compound	space group	case	method	remark	result
rhombohedral SnCoSc2O6	R3, #146	neutral missing oxygen atom (VO) (site 2 of 2), 40 atoms/cell	r2SCAN+rVV10	-	net magnetic moment of the simulation cell (spin only) 12 μB; largest single-site spin moment (m_max) 2.625 μB
hexagonal Mn3Ti2Si	P63/mmc, #194	-	DFT-r2SCAN	without LO-TO splitting	ω_max(Γ) 472 1/cm
tetragonal Pb7SeTe6	I4/mmm, #139	neutral missing lead atom (VPb) (site 3 of 4), 28 atoms/cell	DFT-r2SCAN	-	mean radial displacement of the defect's first coordination shell (positive outward) 0.012 Å; maximum host-atom displacement Δr_max 0.947 Å
ZnMn2C	-	(11-20) surface slab, thickness: approx. 8 Å, indexing: ordered cell, substitution: Cr for outermost Mn	DFT-HSE06	-	N(E) within ~0.2 eV of EF 0.265 states/eV per atom; spin polarization near EF 9.55 %; largest single-site spin moment (m_max) 2.916 μB
tetragonal Ga4V2Ca	I4/mmm, #139	-	HISS	-	N(E) within ~0.2 eV of EF 0.291 states/eV per atom
rhombohedral InCdPSe(11-20) slab	R3m, #160	d_slab = 6.3 Å	vdW-DF	-	EA 4.18 eV
cubic rubidium hexafluorotitanate(IV)	Fm-3m, #225	neutral missing titanium atom (VTi), 36 atoms/cell	DFT-HSE06	-	calculated energy separation between the highest filled and lowest empty states 2.341 eV; net magnetic moment of the simulation cell (spin only) 2 μB; largest single-site spin moment (m_max) 0.754 μB
hexagonal Ir3HfCa2	P63/mmc, #194	neutral missing hafnium atom (VHf), 36-atom supercell, referenced to the pure elements	vdW-DF-cx	doubtful: it includes the strain energy of another functional's geometry	E_form 4.25 eV